First-principles data

crystal	symmetry	case	theory	remark	result
amorphous InGaZnO$_{4}$ (a-InGaZnO$_{4}$)	-	O atom (bonded to 1 Ga and 2 Zn; 3.78 Å from the defect) at interstitial H (charge -1; as a hydroxyl; nearest metals Zn at 2.6 Å, Zn at 2.7 Å, In at 2.7 Å, Ga at 3.1 Å and Ga at 3.3 Å)	DFT-r2SCAN	not checked against measurements; a learned potential made the glass; metals trap two of the electrons, and in HSE06 such forms are almost never as stable as charge +1; includes a lasting rearrangement of the glass; without the cell's charged background, about 0.2 eV higher per unit of positive charge; with the core hole its sign may differ	initial-state O 1s core-level binding energy shift relative to the O average in the defect-free film -0.21 eV; O 1s binding energy shift in the initial-state approximation, relative to the same atom without the defect 0.06 eV
α-cristobalite SiO$_{2}$(101) surface with a single-silanol density of 4.9 nm⁻²	-	reaction O-GaEt2* → O-GaHEt* + CH2=CH2 (β-hydride elimination; following O-H* + GaEt3 → O-GaEt2* + C2H6; the grafted Ga is bonded to one O and one OH of the surface), 1.63 nm² cell	rev-vdW-DF2//r2SCAN+rVV10	not checked against measurements	reaction energy to the separated products 1.66 eV; energy of reaction to the separated products, best of the sites examined 1.29 eV; reaction energy to the adsorbed products, before desorption 1.25 eV; energy of desorption of the gaseous product 0.42 eV
H-terminated Si(100)-(2×1) (one H per dimer atom)	-	F atom (in C2HF3O2; bonded to C; one of 3 alike) of reacted CF3COOH (inserted into a surface Si-Si bond), coverage 0.85 per nm²	HSE06 ΔSCF on r2SCAN+rVV10 geometries	not checked against measurements; other products may be lower	F 1s CLS vs. C-bonded F in gas-phase CF$_{3}$COOH -1.93 eV
VSi2	P6222	free-standing 0.79 nm diameter [2-1-10] nanowire, 18 atoms per repeat, as V6Si12	DFT-r2SCAN	-	fractional coordination loss 1 − ⟨Z⟩/Z$_{bulk}$ of the ideal cut (neighbors within 2.99 Å) 33 %; share of atoms with fewer nearest neighbours than in the bulk (ideal cut) 78 %